HSE06 run on La3Ga2Ge4 in C2/m, No. 12, (010) surface plane, film thickness 8.5 Å finished: DOS near E_F (about ±0.2 eV) = 0.311 states/eV per atom